Computed values

We ran DFT-r2SCAN on Mg₃Ag₄Ga₂ intermetallic [C2/m] and found that its plasma frequency is 6.54 eV, its rms Fermi velocity is 10.5 ×10⁵ m/s, its resistivity times mean free path is 12.6 ×10⁻¹⁶ Ω m², its lowest plasma frequency is 5.96 eV, its highest plasma frequency is 6.96 eV and its resistivity times mean free path along best axis is 11.6 ×10⁻¹⁶ Ω m².
When Mn₂Pt₅Ge (manganese platinum germanide) [Pbam] is calculated with DFT-r2SCAN, the field gradient Vzz (Mn) is 1.59 ×10²¹ V/m², the field gradient's asymmetry (Mn) is 0.73, the quadrupole coupling size (Mn) is 12.6 MHz, the highest NQR line (Mn) is 3.50 MHz, the field gradient Vzz (Ge) is 6.84 ×10²¹ V/m² and the field gradient's asymmetry (Ge) is 0.13.
When Bi3CoO6 [Cmc21] is calculated with r²SCAN+U, the largest spin moment within a sphere is 2.75 μB and the best other order less best altermagnet is -2.0 meV per magnetic atom.
When ZnIn₃ intermetallic [R-3m] is calculated with DFT-r2SCAN, the permittivity at 633 nm (ε1) is -29 and the permittivity at 633 nm (ε2) is 33.